{"formula": "Sc dopant on the Al sublattice at the (21-30)-plane 180° domain wall in wurtzite AlN", "case": "an IDB* with a kink every 2½ cells, whose step moves those kinks, at +2% biaxial strain across the polar axis, charge 0, one defect per 82 Å² of wall", "xc": "r2SCAN+rVV10", "shortest bond distance around Sc at the energetically preferred domain-wall site [angstrom]": 2.05, "Bader charge of Sc at its most stable site at the domain wall [e]": 1.90, "shortest bond length of Sc in the energetically favored domain [angstrom]": 2.06, "QTAIM (Bader) net charge of Sc in its favored domain [e]": 1.90}
{"formula": "Sc_Al–O_N pair at the 180° (21-30) domain wall in wurtzite AlN", "case": "an IDB* with a kink every 2½ cells, whose step moves those kinks, charge +1, defect at (0.333, 0.667, 0) and (0.667, 0.333, 0) of the non-polar parent's cell, one defect per 82 Å² of wall", "xc": "r2SCAN+rVV10", "shortest bond distance around Sc at the energetically preferred domain-wall site [angstrom]": 2.01, "Bader charge of Sc at its most stable site at the domain wall [e]": 1.91, "shortest bond distance around O at the energetically preferred domain-wall site [angstrom]": 1.87, "Bader charge of O at its most stable site at the domain wall [e]": -1.71, "shortest bond length of Sc in the energetically favored domain [angstrom]": 2.01, "QTAIM (Bader) net charge of Sc in its favored domain [e]": 1.90}